Relaxed structures from a DFT study of interstitial N near the interface of SiO2 on Si3N4

They can include metastable forms and reference structures, such as a clean host or a free molecule. Learned potentials proposed many of the starting structures, and made any amorphous part.

A periodic cell (H22N163O150Si194, charge -1), relaxed in HSE06:
529
Lattice="11.3 11.3 0 -11.3 11.3 0 0.0291 0.0511 25.4063" pbc="T T T"
Si 1.027 19.254 0.009
O 6.28 10.152 0.123
Si 6.838 8.629 0.214
O -5.024 10.144 0.161
Si -4.452 8.628 0.263
Si -8.103 9.729 0.343
Si 3.196 9.727 0.301
O -0.816 10.586 0.325
O -2.286 17.177 0.322
O -2.308 5.895 0.365
N 1.769 6.466 0.351
N -0.602 7.865 0.438
O 10.452 10.582 0.382
N 1.776 17.786 0.37
N -0.604 19.172 0.438
Si -1.681 2.243 0.75
Si -1.682 13.553 0.7
O 4.991 5.903 0.753
N -7.125 8.365 0.837
N 4.169 8.361 0.787
O 4.988 17.216 0.795
N 1.659 9.264 0.877
O -0.234 14.253 0.945
N 1.657 20.575 0.919
O -0.235 2.947 0.985
Si 1.131 2.019 1.104
N -7.542 11.143 1.122
N 3.759 11.143 1.081
Si 1.138 13.334 1.063
Si -5.184 16.073 1.05
Si 6.119 16.092 1.091
N -3.022 3.088 1.318
Si 3.461 3.823 1.333
Si -5.811 10.909 1.313
Si 5.492 10.911 1.278
N -3.013 14.396 1.301
Si 3.464 15.143 1.337
Si -1.311 6.611 1.418
Si -1.309 17.9 1.389
N -5.04 12.333 1.634
N 6.255 12.332 1.632
O -8.755 13.834 1.696
O 2.539 13.853 1.681
N -6.226 14.801 1.71
N 5.073 14.81 1.722
N -4.692 7.963 1.844
N 6.591 7.957 1.788
N -2.05 12.171 1.827
Si -0.692 11.132 1.884
Si 10.604 11.122 1.941
N 9.255 12.178 1.908
N -0.12 5.499 2.009
Si 1.497 6.123 1.971
N -0.107 16.815 2.013
Si 1.513 17.447 1.995
Si -3.536 12.9 2.087
Si 7.754 12.894 2.115
N 0.665 12.187 2.211
N 0.652 0.884 2.267
N 2.692 4.957 2.336
N 2.704 16.272 2.349
N -4.203 5.281 2.437
Si -6.283 8.416 2.402
Si 5.003 8.41 2.35
N -4.207 16.567 2.388
Si 1.285 9.191 2.575
Si 1.299 20.503 2.629
Si -5.793 13.457 2.729
Si 5.495 13.455 2.726
Si -3.284 3.89 2.829
N 5.184 10.046 2.784
N -6.109 10.055 2.825
Si -3.276 15.199 2.814
N -2.196 18.388 2.84
N -2.17 7.113 2.896
H -1.047 9.061 2.947
N -0.333 9.774 2.852
Si -7.562 11.019 2.924
Si 3.738 11.015 2.879
Si -3.952 18.205 2.901
N -0.328 21.068 2.912
Si -3.926 6.921 2.969
H -1.035 20.344 2.978
N 1.442 7.538 3.075
N 1.467 18.846 3.111
H 3.485 6.983 3.412
N 7.041 13.85 3.429
N -4.237 13.852 3.42
Si -0.342 4.597 3.462
N 2.364 10.181 3.508
Si -0.332 15.926 3.471
H 3.577 18.234 3.515
N 4.329 7.48 3.634
N -8.931 10.191 3.57
N -6.996 12.57 3.642
N 4.287 12.557 3.627
N 0.861 3.413 3.749
N -6.906 7.488 3.715
N 0.861 14.726 3.744
N -1.812 15.141 3.747
N -1.825 3.829 3.751
Si 2.358 4.233 3.849
Si 0.693 12.997 3.825
Si 0.705 1.681 3.898
Si 2.366 15.537 3.855
H -1.571 13.208 4.124
H -1.594 1.68 4.245
N -0.85 12.579 4.44
Si -1.666 6.71 4.528
N 6.716 7.331 4.496
Si -1.706 18.01 4.472
N -0.77 1.25 4.629
N -0.167 5.982 4.637
N -4.493 7.388 4.592
N -0.186 17.316 4.647
N 2.385 5.662 4.728
Si 1.304 6.904 4.723
N 2.378 16.951 4.749
Si 1.321 18.216 4.762
N -9.323 12.436 4.942
N 1.945 12.444 4.894
N 3.405 3.521 4.991
N 3.434 14.823 4.979
N -2.929 16.834 5.048
N -2.885 5.553 5.096
Si 5.15 7.168 5.104
Si 1.869 10.722 5.092
Si -7.767 13.163 5.119
Si 3.512 13.16 5.101
Si -6.074 7.216 5.192
Si -9.384 10.714 5.202
H -3.848 13.737 5.199
H 7.388 13.783 5.209
Si -2.281 4.022 5.469
Si -2.288 15.344 5.472
N 0.306 10.416 5.668
N -2.198 19.116 5.659
N -2.043 7.77 5.843
Si -1.031 11.609 5.776
Si -3.61 18.137 5.824
Si -3.526 6.843 5.923
Si 10.377 11.52 5.949
N 0.411 21.667 5.872
Si 3.271 4.975 5.959
N 4.83 5.639 5.997
N -3.205 13.995 5.957
N 8.037 14.031 5.961
Si 3.308 16.283 5.963
N 4.866 16.961 6.026
N 1.799 7.689 6.206
N 3.025 10.145 6.244
N 8.874 10.736 6.217
N 1.871 18.97 6.244
N -8.149 10.135 6.26
N -2.383 10.671 6.274
H -0.498 5.05 6.398
H 5.511 10.65 6.41
H -5.668 10.687 6.378
N 4.969 8.245 6.486
H -0.622 16.493 6.478
N -6.246 8.263 6.601
N -1.161 4.34 6.681
N -7.049 12.85 6.662
N 4.158 12.829 6.676
N -1.241 15.736 6.736
Si -2.198 20.384 6.736
Si 3.289 8.517 6.773
Si -7.966 8.523 6.876
Si -2.01 9.074 6.891
Si -6.934 11.14 6.954
Si 4.25 11.127 6.966
N -0.581 12.152 7.313
N -4.349 17.878 7.328
N 2.253 5.164 7.368
N -4.295 6.546 7.4
Si 0.345 10.642 7.377
N 2.316 16.444 7.379
Si -5.524 16.578 7.404
Si 5.795 16.561 7.437
N -0.588 0.693 7.547
Si -3.809 13.799 7.545
N 7.514 9.21 7.565
Si 7.472 13.783 7.555
N 6.059 14.833 7.646
N -5.209 14.864 7.635
Si 0.459 21.717 7.646
Si 1.794 6.78 7.736
N -3.6 9.155 7.746
Si 7.929 10.892 7.69
Si 6.231 8.145 7.772
Si -3.303 10.889 7.755
Si 1.823 18.059 7.769
N -0.905 20.385 7.799
Si -4.97 8.127 7.863
N -0.541 9.278 7.944
N -4.454 12.189 7.923
N 6.77 12.178 7.906
N 1.617 11.517 8.14
N -9.485 11.678 8.099
Si 4.673 13.841 8.083
Si -6.595 13.865 8.072
N 0.564 14.477 8.24
N 0.582 3.147 8.26
Si -1.053 3.771 8.252
N 3.123 7.692 8.311
Si -1.074 15.117 8.284
Si 0.619 1.476 8.417
Si 0.524 12.811 8.394
N 3.183 18.907 8.372
N -2.344 2.656 8.469
N -2.363 13.999 8.505
Si 1.954 4.053 8.629
Si 1.956 15.355 8.626
N -6.958 10.908 8.678
N 4.196 10.851 8.693
N 1.24 20.628 8.749
N 4.892 5.56 8.825
N 0.447 18.015 8.842
N 0.555 6.935 8.942
N -7.995 14.426 8.876
N 3.249 14.356 8.877
N 4.951 16.811 8.883
N 8.833 11.059 9.141
Si -0.109 19.642 9.051
N -2.395 11.144 9.194
Si -5.559 11.726 9.246
Si 5.653 11.675 9.223
Si 0.231 8.596 9.298
Si 4.274 7.029 9.415
N 5.58 8.167 9.417
Si 2.581 10.973 9.427
Si -8.54 11.199 9.412
Si 9.516 12.61 9.433
N -5.66 8.136 9.48
Si 4.335 18.28 9.464
N -1.095 4.839 9.606
Si -1.878 12.747 9.573
H -6.024 16.313 9.585
H 5.356 16.255 9.625
N -6.148 13.216 9.709
N 5.093 13.16 9.709
N -1.133 16.066 9.716
N 1.68 9.55 9.859
N -9.284 9.724 9.881
N -0.13 1.199 9.968
N -0.199 12.584 9.963
H -1.851 4.642 10.245
N 1.713 4.83 10.165
Si 0.235 5.722 10.205
N 1.726 16.1 10.181
Si 0.226 16.948 10.228
N -4.8 10.667 10.313
N 6.448 10.661 10.292
Si 3.565 13.59 10.414
Si -7.665 13.68 10.429
H -1.822 15.762 10.387
Si 8.051 11.18 10.632
Si -3.211 11.168 10.688
N 2.409 12.288 10.673
N -8.794 12.398 10.733
Si -5.404 9.148 10.839
Si 5.86 9.145 10.805
N -0.317 19.944 10.753
N -0.399 8.678 10.892
N 8.544 12.839 10.873
N 3.86 6.519 11.017
H -2.501 7.028 11.047
N -2.836 12.872 10.976
H -2.446 18.398 10.986
N 3.907 17.763 11.056
Si 2.934 5.053 11.344
Si 1.237 20.517 11.326
Si 0.724 0.857 11.367
Si 0.663 12.166 11.361
Si 2.947 16.311 11.359
Si 1.168 9.216 11.458
N -7.575 14.847 11.715
N 3.681 14.762 11.718
Si -1.265 18.87 11.721
N -0.127 6.249 11.843
Si -1.327 7.53 11.768
N -0.116 17.549 11.843
O 7.04 8.738 11.886
O -4.211 8.761 11.915
N -6.781 9.159 11.925
N 4.474 9.185 11.895
N -10.316 10.643 12.225
N 8.712 10.749 12.187
N -2.558 10.767 12.249
Si -7.514 7.635 12.307
Si 3.773 7.655 12.305
N 0.945 10.681 12.268
N 2.057 19.318 12.331
N 2.042 8.028 12.399
Si 9.13 12.463 12.405
Si -2.197 12.481 12.49
N -0.469 1.579 12.573
N -0.494 12.91 12.588
O 2.245 5.438 12.778
O 2.249 16.72 12.781
Si 1.158 6.627 12.929
O 5.615 16.04 12.94
O -5.64 16.057 12.945
Si 1.181 17.934 12.91
Si -3.834 9.948 13.002
Si 7.449 9.937 12.953
N -5.184 11.069 13.037
N 6.106 11.067 13.008
N -1.679 8.16 13.322
Si -6.656 10.237 13.307
Si 4.63 10.253 13.292
Si 4.546 14.828 13.251
Si -6.736 14.87 13.258
N -1.636 19.507 13.272
H -1.106 20.353 13.449
H -1.113 8.978 13.515
O -8.005 11.112 13.496
O 3.276 11.122 13.506
O 8.072 12.959 13.572
O 5.437 13.543 13.586
O -5.87 13.561 13.589
N 4.688 7.073 13.739
Si -9.566 10.721 13.747
O -3.243 12.957 13.664
N -6.637 7.055 13.763
Si 1.714 10.752 13.782
Si -5.286 5.966 13.916
O -3.84 6.758 13.897
Si -4.773 12.458 13.949
Si 6.558 12.454 13.906
Si -5.245 17.297 13.901
O -3.792 18.071 13.864
Si 0.14 1.859 14.115
Si 0.134 13.193 14.126
O 1.186 3.083 14.209
O 1.194 14.399 14.204
O 0.849 6.895 14.511
Si -2.879 7.945 14.52
O 0.883 18.197 14.496
Si -2.832 19.265 14.476
O 3.613 3.75 14.609
N 7.602 9.448 14.608
O -10.327 11.852 14.583
O 0.952 11.883 14.61
O 3.617 15.023 14.615
O 1.514 9.443 14.676
N -3.708 9.451 14.651
O 1.564 20.719 14.656
N -6.426 9.552 14.897
N 4.881 9.567 14.879
O -1.037 2.104 15.176
Si -6.76 7.927 15.248
Si 4.543 7.941 15.228
O -1.033 13.455 15.191
O -5.092 5.164 15.324
O -5.06 16.505 15.316
Si 2.26 3.296 15.412
Si 1.546 8.036 15.446
O 6.468 11.846 15.426
Si 2.261 14.596 15.419
O -4.884 11.845 15.465
Si 1.564 19.329 15.451
Si -4.994 10.205 15.622
Si 6.33 10.211 15.589
O 3.07 7.655 15.806
O 3.078 18.941 15.852
O -2.14 19.074 15.923
O -2.179 7.76 15.963
O -8.86 13.182 16.241
O -5.641 7.406 16.332
O 5.641 7.423 16.332
O 2.43 13.183 16.253
O 1.555 4.374 16.455
O 1.553 15.676 16.455
Si -4.952 5.973 16.71
Si -4.943 17.302 16.708
Si -1.041 1.971 16.774
O -0.776 5.802 16.833
Si -1.044 13.296 16.79
O -0.775 17.109 16.822
O 0.841 8.245 16.877
O 0.844 19.557 16.873
Si -1.987 6.787 17.233
O -5.128 9.978 17.235
O 6.195 9.996 17.206
O 8.772 12.845 17.167
O -2.534 12.861 17.16
Si -1.969 18.119 17.213
O 0.109 0.959 17.262
O -3.459 6.09 17.332
O 0.098 12.274 17.275
O -3.452 17.448 17.328
Si 0.227 4.661 17.386
Si -9.586 12.2 17.363
Si 1.703 12.202 17.377
Si 0.23 15.976 17.387
O -0.706 3.363 17.48
O -9.305 10.581 17.488
O 1.97 10.58 17.497
O -0.705 14.679 17.511
O -5.788 16.436 17.737
O 5.489 16.435 17.749
Si 1.22 9.253 18.099
Si 1.243 20.559 18.097
O -6.602 14.105 18.393
O 4.703 14.104 18.396
Si -3.31 13.09 18.546
Si 7.996 13.097 18.548
Si -5.451 10.777 18.611
Si 5.861 10.781 18.588
O -4.005 14.553 18.602
O 7.298 14.559 18.594
O -1.607 18.835 18.637
O -1.634 7.503 18.657
O -0.208 9.689 18.734
O 4.405 11.472 18.74
O -4.447 12.005 18.706
O 6.856 12.014 18.71
O -9.02 12.88 18.725
O 2.284 12.872 18.735
Si -5.477 15.219 18.735
Si 5.824 15.221 18.743
O -0.177 21.009 18.744
O -6.902 11.475 18.76
O 0.588 5.056 18.896
O 0.609 16.393 18.885
Si 3.848 12.944 19.135
Si -7.46 12.95 19.138
O 2.089 8.396 19.196
O 2.111 19.707 19.198
Si -1.322 8.835 19.546
Si -1.299 20.157 19.543
O -2.233 12.783 19.701
O 9.065 12.805 19.715
O -2.741 9.561 19.78
O 8.579 9.58 19.765
O -5.261 9.84 19.925
O 6.054 9.836 19.896
O 3.814 6.547 20.207
O -5.557 15.93 20.175
O 5.76 15.94 20.181
O 3.841 17.872 20.222
Si 0.727 4.95 20.498
Si 2.487 7.457 20.476
Si 0.749 16.268 20.485
Si 2.508 18.776 20.486
O 1.831 3.796 20.739
O -7.387 13.399 20.686
O 3.928 13.399 20.682
O 1.853 15.112 20.717
Si 7.377 9.837 20.835
O 1.293 6.426 20.91
Si -3.933 9.835 20.858
O 1.316 17.739 20.914
Si 4.824 5.603 21.077
O -0.702 8.732 21.054
Si 4.845 16.917 21.086
O -0.693 20.055 21.06
Si -2.328 12.278 21.234
Si 8.969 12.286 21.243
O -0.656 4.526 21.287
O -0.639 15.837 21.261
Si 3.121 3.227 21.526
O -3.635 11.321 21.487
O 7.668 11.316 21.482
Si 3.14 14.54 21.51
O -1.067 11.345 21.609
O 10.24 11.363 21.612
O 2.855 8.436 21.723
O 2.862 19.752 21.741
O 3.99 4.525 21.96
O -5.515 6.538 21.993
O 5.769 6.537 21.965
O -4.047 8.712 22.018
O 7.26 8.702 21.984
O -2.331 13.697 22.015
O 8.951 13.697 22.041
O 4.004 15.836 21.956
Si -0.476 9.941 22.142
Si -0.462 21.263 22.149
O 1.101 10.248 22.366
O -10.184 10.264 22.379
Si -1.255 14.847 22.432
Si -1.27 3.541 22.465
O -8.658 13.753 22.836
O 2.658 13.774 22.822
Si -4.503 7.407 22.893
Si 6.792 7.401 22.856
O -0.032 2.673 23.011
Si -9.123 9.206 22.989
Si 2.167 9.192 22.966
O -0.012 13.991 22.982
O -3.226 6.488 23.291
O -3.235 17.779 23.258
O -1.188 9.451 23.502
O -1.167 20.789 23.518
O -1.985 15.628 23.647
Si 1.386 2.93 23.705
O -1.991 4.327 23.685
Si 1.401 14.255 23.683
O 1.426 4.609 23.756
O 1.253 8.139 23.799
O 1.437 15.934 23.753
O 1.258 19.459 23.821
O 3.643 6.532 24.002
O 3.654 17.854 24.028
O -8.1 9.828 24.093
O 3.194 9.827 24.055
Si -2.984 5.357 24.442
N -5.207 7.79 24.407
N 6.082 7.791 24.363
Si -2.982 16.65 24.406
Si 2.512 5.495 24.591
Si 2.515 16.819 24.602
H -1.774 13.132 24.73
H 9.535 13.094 24.788
O 1.467 1.887 24.942
O 1.486 13.201 24.909
O -4.39 4.755 25.025
O -4.386 16.039 24.988
Si 4.685 7.157 25.116
Si -1.361 9.265 25.096
Si -1.365 20.573 25.105
O 3.32 4.225 25.191
Si -6.612 7.168 25.155
O 3.325 15.546 25.196
O 8.412 8.876 25.32
Si 1.053 7.986 25.391
O -2.881 8.892 25.363
